Task: estimate the HSE06@PBE result for Cs2LiInCl6 (space group R-3m) (+0.8% biaxial strain in the (0001) plane).
Answer: calculated VBM–CBM gap 4.7 eV

Task: estimate the DFT (PBEsol) result for tetragonal perovskite potassium niobate.
Answer: calculated VBM–CBM gap 1.6 eV